Computed values

[ωB97M-V/C-PCM//B3LYP-D4] Si(OSiH3)2(SiH3)-H + HF(aq) (Si–H cleavage, Si native oxide cluster model), 3 further explicit waters, etchant at 1 mol/L, associative path (remark: this method missed its lab check): overall free-energy barrier ΔG‡ (25 °C, largest climb from the reactants or any earlier minimum) = 85.1 kJ/mol, log10 of the Eyring rate constant per bond (s⁻¹) at 25 °C and 1 M etchant = -2.1